{"formula": "W2O3", "sg": "R-3c", "xc": "r²SCAN", "G-modulus [GPa]": 192.7, "modulus of elasticity in tension [GPa]": 481}
{"formula": "Li2NiSi2", "sg": "P-3m1", "xc": "PBEsol", "G-modulus [GPa]": 39, "modulus of elasticity in tension [GPa]": 98}
{"formula": "Hf2Ta4Co6Si", "sg": "R-3m", "xc": "r²SCAN", "G-modulus [GPa]": 117, "modulus of elasticity in tension [GPa]": 299}
{"formula": "Rb5K4Pt2C4I5", "sg": "C2/m", "xc": "r²SCAN+rVV10", "G-modulus [GPa]": 10, "modulus of elasticity in tension [GPa]": 26}